TaBr5 adsorbed on Si-terminated TaSi2(10-12) precovered with 17.7 Ta per nm² (1.53 nm² cell) was studied in rev-vdW-DF2 (remark: the surface itself rearranges; an adsorbed state may be short-lived; it may split as it lands; the layer has a lower arrangement that the search missed), where its shortest bond from adsorbate Ta to surface Ta equals 2.81 Å, its shortest bond from adsorbate Br to surface Ta equals 2.55 Å and its longest Ta-Br bond length within the adsorbate equals 2.79 Å.